| Compound | Theory | Remark | Energy of the substitutional Ca above the most stable state of Ca there [eV] | Energy of the pair of substitutional Ca and a vacancy on Rh sites above the most stable state of Ca there [eV] | Energy of the Ca interstitial or interstitialcy above the most stable state of Ca there [eV] |
|---|---|---|---|---|---|
| Ca diffusion along the Σ5(210)[001] STGB in fcc Rh | r2SCAN | this method missed its lab check | 0.48 | 0.00 | 1.49 |